Calculated properties

crystal, theory, remark, result
BiITe/BiOI van der Waals heterostructure, r²SCAN+rVV10 with HSE06 band edges, this method failed a lab check: barrier for holes, valence band offset of BiOI with respect to BiITe -1.02 eV
CdCl2 on HfSe2, r²SCAN+rVV10 with HSE06 band edges, this method failed a lab check: barrier for holes, valence band offset of HfSe2 with respect to CdCl2 3.03 eV
WSTe/SnSb2Te4 van der Waals heterostructure, r²SCAN+rVV10 with HSE06 band edges, this method failed a lab check: barrier for holes, valence band offset of SnSb2Te4 with respect to WSTe -0.285 eV
WTe2/MoSe2 van der Waals heterostructure, r²SCAN+rVV10 with HSE06 band edges, this method failed a lab check: barrier for holes, valence band offset of MoSe2 with respect to WTe2 -0.826 eV